DFT results

With PBEsol, we obtain for the (010) facet of alumotantite (aluminum tantalate) (16.9 Å film) a surface energy of 1.39 J/m2.

Calculations on ZrSSe (110) (Imma) (5.3 Å film) with PET-OMat-S (machine-learned potential) yield a surface energy of 0.38 J/m2.

With SevenNet-0 (machine-learned potential), we obtain for ZrHf2CN2 (010) (Imm2) (4.5 Å film) a surface energy of 1.30 J/m2.

With revTPSS, we obtain for Ba2OS (11-20) (P3m1) (9.2 Å film) (remark: doubtful: it includes the strain energy of another functional's geometry) a surface energy of 0.17 J/m2.